Calculated properties

formula	method	remark	result
bilayer MgCl2 (group 164)	r2SCAN+rVV10	this method failed a lab check: normal stiffness	interlayer normal stiffness 40.9 GPa/nm
bilayer AlSiSe3	r2SCAN+rVV10	-	interlayer normal stiffness 47.3 GPa/nm; interlayer shear stiffness 8.8 GPa/nm; vertical separation Δz from the lower layer's top atom to the upper layer's bottom atom 3.428 Å
CrCuP2S6 in bilayer form	r2SCAN+rVV10	this method failed a lab check: normal stiffness	interlayer normal stiffness 54.3 GPa/nm
HfS2 in bilayer form	r2SCAN+rVV10	-	interlayer normal stiffness 59.6 GPa/nm; interlayer shear stiffness 16.2 GPa/nm; vertical separation Δz from the lower layer's top atom to the upper layer's bottom atom 3.025 Å